Calculated properties

According to r2SCAN+rVV10, Tl3Br2Cl (Immm) has a m*_DOS (electrons) of 0.80 mₑ, an electron effective density of states (Nc) at 300 K of 1.8e+19 cm⁻³, a spacing of the two lowest CBs of 1.01 eV, an effective mass (holes) of 0.44 mₑ, a hole DOS mass m_dh of 1.0 mₑ and a hole effective density of states (Nv) at 300 K of 2.7e+19 cm⁻³.